{"formula": "(31-43) twin boundary of HCP Hf", "xc": "DFT (r2SCAN)", "remark": "may depend on the cell's size", "minimum Hf-Hf distance [angstrom]": 2.87}